First-principles data

Within r2SCAN+rVV10, the band of the antisymmetric Ge-H stretch of GeH3 bonded to Ge (2 modes per cell) at the reacting site after the step GeH4(g) → GeH3* + H* (at neighbouring atoms of two dimers in one row (bare Ge and bare Ge)) on bare Si(001) slab with the (2×1) reconstruction (in-plane cell area of 2.4 nm²) (remark: not checked against measurements; this method's intensities are noisy on Si and Ge, and weak ones by twofold or more; the product may have lower forms) is found to have an absolute IR intensity A per cell (E-field perpendicular to the surface) of 10 km/mol.